amorphous SiO₂ surface with an OH density of 4.1 nm⁻², reaction O-H* + Hf(OtBu)4 → O-Hf(OtBu)3* + tBuOH (Hf(OtBu)4 = tetrakis(tert-butoxo)hafnium) at a full inhibitor layer of trimethoxy(propyl)silane (bound by Si(nPr)(OMe)3 + H* → SiC5H13O2* + CH4O; 2.8 per nm²), less one molecule per cell,, 1.45 nm² slab cell, gas phase at 10 Pa | transition-state theory on rev-vdW-DF2//r2SCAN+rVV10 (remark: not checked against measurements; crowded by its periodic images; one patch of a glass that a learned potential made; the slab has a lower form; with estimated vibrations) | log10 of the site-normalized net reaction rate in s⁻¹ at 150 °C, with competing channels neglected: -21.4 | log10 of the site-normalized net reaction rate in s⁻¹ at 250 °C, with competing channels neglected: -19.1 | log10 of the site-normalized net reaction rate in s⁻¹ at 350 °C, with competing channels neglected: -17.4
atomic N adsorbed on a free monolayer of MoS2, with one top S in 16 missing, surface coverage 0.72 /nm² | HSE06-D3//r2SCAN+rVV10 (remark: not checked against measurements) | E_ad (negative values indicate attraction to the surface): -5.86 eV | E_ad referenced to 0.5 N₂: -0.95 eV
hydroxylated α-Al₂O₃(0001) slab carrying 15.3 bridging OH groups per square nanometer of surface, surface O atom (bonded to Al, and to Ti of the adsorbate; accepting an H bond from O; 0.2 Å above the adsorbate-free surface's top heavy atom) beside the adsorbed product of the step O-H* + O-TiCl3* → (O)2TiCl2* + HCl (earlier: TiCl4 binds at O-H and loses Cl as HCl), at a coverage of 0.73/nm² | r2SCAN on r2SCAN+rVV10 geometries (remark: the product may have lower forms) | ground-state Bader charge of O: -1.26 e | final-state Bader charge of O, including the core-hole charge: -0.79 e
wurtzite GaN (space group P6₃mc), point defect Ge_N, ground-state configuration in each charge state | HSE (remark: not checked against measurements) | ΔE_form at ε_vol = -1.5% (hydrostatic), q = -1, E_F at VBM: 369 meV | ΔE_form at ε_vol = +1.5% (hydrostatic), q = -1, E_F at VBM: -362 meV | ΔE_form (-2% biaxial strain, (001) plane, q = -1, E_F at VBM): 657 meV | ΔE_form (+2% biaxial strain, (001) plane, q = -1, E_F at VBM): -796 meV | strain-induced shift in formation energy for the lowest-energy defect orientation, uniaxial stress along [100], -1% strain, q = -1, E_F = E_VBM: 73 meV | strain-induced shift in formation energy for the lowest-energy defect orientation, uniaxial stress along [100], +1% strain, q = -1, E_F = E_VBM: -150 meV